First-principles data

Formula	Symmetry	Case	Theory	Remark	Result
Cu2CaSnSe3S	Cm	-	r²SCAN	doubtful	hole mass (harmonic mean over directions) 0.756 m_e
Cs2K2OI2	I4/mmm	-	HLE16	-	electron effective mass 0.47 electron masses
TiWZn4	P4/mmm	-	r²SCAN	-	volume 14.5 Å³ per atom
HfZn7	Fm-3m	-	r2SCAN+SOC	-	volume 15.6 Å³ per atom
L12 TiAl3	Pm-3m	+1% uniaxial strain along [110], other dimensions held	LDA	without LO-TO splitting	highest zone-center phonon 353 cm⁻¹
BeZnSe2	Pna2_1	under 6 GPa pressure	r²SCAN	without LO-TO splitting	highest zone-center phonon 561 cm⁻¹
TaAuCuZn	F-43m	-	HSEsol	-	density of states within about 0.2 eV of the Fermi level 0.364 states/eV per atom; mean Fermi velocity 5.670 10⁵ m/s
Sr2BiSbO6	C2/m	-	r2SCAN+D4	-	electron effective mass 0.44 electron masses
Mg2NiAu	Fm-3m	-	optPBE-vdW	without LO-TO splitting	highest zone-center phonon 279 cm⁻¹
HfIrCuAl	F-43m	-	r²SCAN	-	lattice constant a 6.252 Å; density 12.53 g/cm³; mean distance to the nearest neighbour 2.707 Å
BaMg2S3	Immm	-	HLE16	-	electron effective mass 0.61 electron masses
B2CSe	I-42d	-	sX-LDA	-	volume 9.5 Å³ per atom
CsCuO	Cmcm	-	PBEsol	-	lowest optical phonon at the zone centre (negative if imaginary) 36.39 cm⁻¹; mean lattice thermal conductivity at 300 K 1.269 W/(m K); mean lattice thermal conductivity at 300 K with a single isotope of each element 1.282 W/(m K)
Ag3BiS4	C2/m	same cell size and shape as Ag3BiSe4	r²SCAN	-	mean distance to the nearest neighbour 2.635 Å; mean distance from the S site to its 6 nearest neighbours 2.882 Å
Rb3LaBr6	C2/m	-	r²SCAN	without LO-TO splitting	highest zone-center phonon 164 cm⁻¹
TaCrSiC3	P3m1	-	r²SCAN	-	magnetic moment 0.40 μB per atom
Zr3FeO	Pm-3m	on the lattice of Zr3TiO	SCAN+rVV10	-	density of states within about 0.2 eV of the Fermi level 0.886 states/eV per atom; spin polarisation near the Fermi level -42.65 %; largest spin moment on one atom 3.020 μB
D022 TaPd3	I4/mmm	+3.6% uniaxial strain along [100]	HSE06	-	computed band gap 0.00 eV
Ca3GaO	Pm-3m	-	PBEsol	-	bulk modulus 55 GPa
ordered Mg0.2Cd0.8Te	I-4m2	-	HSE06	-	computed band gap 1.82 eV
RbYO2	P6_3/mmc	same cell size and shape as CsYO2	RS-DDH	-	computed band gap 5.50 eV
AlB3NAs3	Pm	-	r²SCAN	-	mean distance from the N site to its 4 nearest neighbours 1.654 Å
SnSiTe3	P-31m	-	BEEF-vdW	-	density of states within about 0.4 eV of the Fermi level 0.403 states/eV per atom
RbK2NaBr4	P2/m	same cell size and shape as RbK2NaI4	GW (G₀W₀@r2SCAN)	-	computed band gap 6.72 eV